Simulation summary

formula  symmetry  system  theory  result
TaNbCo6  P4/mmm  +1.6% biaxial strain in the (001) plane  GGA-PBEsol  (001) out-of-plane strain -1.514 %
trigonal In3GaSe4  #156  uniaxial strain ∥ [0001]: +0.5%  PBE0@PBE  calculated bandgap energy 1.67 eV